| Compound | System | Theory | Remark | Result |
|---|---|---|---|---|
| OH-terminated amorphous SiO₂ (4.1 OH nm⁻²) | reaction C3H9Si* + H2 → C3H10Si + H* at a full inhibitor layer of (dimethylamino)trimethylsilane (bound by SiMe3(NMe2) + H* → SiC3H9* + C2H7N; 2.8 per nm²), 1.45 nm² cell, gas at 10 Pa | transition-state theory on r2SCAN+rVV10 | this method missed its lab check on layers' densities and losses; one patch of a glass that a learned potential made; the slab has a lower form | activation energy for reaction out of the adsorbed state from the Arrhenius equation at 250 °C 2.45 eV; log10(A / s⁻¹) for the reaction from the adsorbed state at 250 °C 9.1; log10 of the rate constant from the adsorbed state in s⁻¹ at 250 °C -14.5; log10(k_rev/s⁻¹) at 250 °C -2.9; decadic logarithm of the reaction probability per incident molecule at 250 °C -26.4 |
| InGaZnO₄ in a low-density amorphous state at 4.75 g/cm³ | O atom (bonded to 3 In and 1 Zn; 3.87 Å from the defect) at an O vacancy (charge 0; the missing O was bonded to 2 In and 1 Ga; nearest metals Ga at 1.4 Å, In at 1.7 Å, In at 2.3 Å, Ga at 3.3 Å and Zn at 3.8 Å) | HSE06 on r2SCAN geometries | such values missed their lab check; a learned potential made the glass | ¹⁷O QCC (C_Q) -1.00 MHz |